r2SCAN+D3(BJ) run on Ca2Bi2AlBO8 (Cm) (remark: doubtful: it includes the strain energy of another functional's geometry) finished: energy of mixing from CaBiBO4 and CaBiAlO4 in the C2/m structure = 15.17 meV/atom